Zn2GaSbN4 in P-3m1, #164 by r²SCAN+rVV10 => bulk elastic modulus 189 GPa
CsKPbTiO4 in R3, #146 by r²SCAN => bulk elastic modulus 32 GPa